DFT results

[optB86b-vdW on r²SCAN geometries] cubic Au [Fm-3m], Rh diffusion by exchange with a vacancy, on Au's site, paired with a vacancy of Au (remark: the same calculation in r2SCAN missed its lab check on differences between solutes): Ea for diffusion, equilibrium cv = 2.01 eV, diffusion activation energy at constant vacancy concentration = 1.39 eV
[PBEsol on r²SCAN geometries] cubic AlRu [Pm-3m], Cr diffusion by exchange with a vacancy, on Ru's site, paired with a vacancy of Ru, rich limits set by the pure elements or spontaneous vacancies, ignoring other compounds (remark: the same calculation in r2SCAN missed its lab check; an upper bound; diffusion in real samples may be far faster): Q with thermal equilibrium vacancies (Ru-rich limit) = 4.01 eV, Q with thermal equilibrium vacancies (Al-rich limit) = 2.75 eV
[r2SCAN] cubic Mo3Si [Pm-3n], Bi diffusion by exchange with a vacancy, on Mo's site, paired with a vacancy of Mo, rich limits set by the pure elements or spontaneous vacancies, ignoring other compounds (remark: this method missed its lab check; an upper bound; diffusion in real samples may be far faster): Q with thermal equilibrium vacancies (Mo-rich limit) = 3.72 eV, Q with thermal equilibrium vacancies (Si-rich limit) = 3.28 eV
[RPBE on r²SCAN geometries] hexagonal TaN [P-62m], Os diffusion by exchange with a vacancy, on Ta's site, paired with a vacancy of Ta, rich limits set by the pure elements or spontaneous vacancies, ignoring other compounds (remark: the same calculation in r2SCAN missed its lab check; may not be converged with the cell's size; diffusion in real samples may be far faster): Q with thermal equilibrium vacancies (Ta-rich limit) = 5.19 eV, Q with thermal equilibrium vacancies (N-rich limit) = 3.22 eV
[optB86b-vdW on r²SCAN geometries] hexagonal NbN [P-6m2], Hf diffusion by exchange with a vacancy, on Nb's site, paired with a vacancy of Nb, rich limits set by the pure elements or spontaneous vacancies, ignoring other compounds (remark: the same calculation in r2SCAN missed its lab check; diffusion in real samples may be far faster): Q with thermal equilibrium vacancies (Nb-rich limit) = 6.48 eV, Q with thermal equilibrium vacancies (N-rich limit) = 3.81 eV
[RPBE on r²SCAN geometries] HfB2 [P6/mmm], Os migration by the vacancy mechanism, on Hf's site, paired with a vacancy of Hf, rich limits set by the pure elements or spontaneous vacancies, ignoring other compounds (remark: the same calculation in r2SCAN missed its lab check; may not be converged with the cell's size; an upper bound; diffusion in real samples may be far faster): Q with thermal equilibrium vacancies (Hf-rich limit) = 8.87 eV, Q with thermal equilibrium vacancies (B-rich limit) = 5.94 eV
[optB86b-vdW on r²SCAN geometries] Ag [Fm-3m], Be migration by the vacancy mechanism, on Ag's site, paired with a vacancy of Ag (remark: the same calculation in r2SCAN missed its lab check on differences between solutes): Ea for diffusion, equilibrium cv = 1.23 eV, diffusion activation energy at constant vacancy concentration = 0.29 eV
[PBEsol on r²SCAN geometries] MoP [P-6m2], Ir migration by the vacancy mechanism, on Mo's site, paired with a vacancy of Mo, rich limits set by the pure elements or spontaneous vacancies, ignoring other compounds (remark: the same calculation in r2SCAN missed its lab check; a structure wasn't relaxed in its final electronic state; a saddle isn't fully relaxed; an upper bound; diffusion in real samples may be far faster): Q with thermal equilibrium vacancies (Mo-rich limit) = 6.17 eV, Q with thermal equilibrium vacancies (P-rich limit) = 4.65 eV